Calculated properties

Formula	Symmetry	System	Functional	ΔE vs. the undeformed cell [meV atom⁻¹]	Mean in-plane normal stress in the tension-positive convention [GPa]
Li4In3GaSe8	R3m	+1% biaxial strain in the (0001) plane, other dimensions held	DFT (PBE)	1.156	0.818
M'-YTaO4	P2/c	-2.25% biaxial strain in the (001) plane, other dimensions held	MACE-MPA-0 (machine-learned potential)	12.50	-7.543
aluminum arsenide	-	-4.5% biaxial strain in the (001) plane	DFT (PBE)	35.09	-5.556
orthorhombic zinc germanium nitride	-	+2.4% biaxial strain in the (001) plane, other dimensions held	CHGNet 0.3.0+D3(BJ) (machine-learned potential)	14.39	7.876